First-principles data

| Compound | Symmetry | Theory | Remark | Formation energy from the elements [eV/atom] |
|---|---|---|---|---|
| TaVS5 | P-1 | DFT (LDA) | doubtful: it includes the strain energy of another functional's geometry | -0.86 |
| BaAlGeF | P4/nmm | SevenNet-0 (machine-learned potential) | - | -1.72 |
| SeAsPO6F2 | P3 | DFT (LDA) | doubtful: it includes the strain energy of another functional's geometry | -1.68 |
| magnesium zinc oxide (Mg4ZnO5) | C2/m | DFT-r2SCAN | - | -2.75 |
| mercury magnesium selenide (Hg3Mg2Se5) | R3m | optPBE-vdW | - | -0.59 |
| titanium vanadium sulfide (TiVS4) | P2/m | vdW-DF-C09 | doubtful | -1.39 |
| Cd3S2Te | Cmc21 | r2SCAN-L | - | -0.69 |
| Mg5HgO6 | Amm2 | DFT-r2SCAN | - | -2.43 |